Computed values

When a Zn atom (bonded to 5 O; to 4 O without the defect; 3.93 Å from the defect) at interstitial H (charge +1; as a hydroxyl; nearest metals Zn at 2.5 Å, In at 2.6 Å, In at 2.6 Å, In at 2.7 Å and Ga at 2.9 Å) in a-InGaZnO₄ at a low density of 5.53 g/cm³ is calculated with DFT (r2SCAN) (remark: not checked against measurements; a learned potential made the glass; without the cell's charged background, about 0.2 eV higher per unit of positive charge; with the core hole its sign may differ), the Zn 1s binding energy shift in the initial-state approximation, relative to the Zn mean in the pristine film is 0.06 eV and the Zn 1s binding energy shift without final-state effects, relative to the same atom in the absence of the defect is -0.09 eV.